crystal	space group	theory	calculated smallest direct gap [eV]	observed
Sn4SSeTe2	Pm, No. 6	HSE03	1.116	-
SiC	P3m1, No. 156	GW (G₀W₀@PBEsol)	3.808	SiC (cubic, F-43m): smallest direct gap 6.0 eV (300 K)
YNbO4	P-421m	PW91	2.631	YNbO4 (C2/c): optical gap 4.1 eV (absorbance spectrum)
WMoSe2Te2	P3m1, No. 156	LDA	1.176	-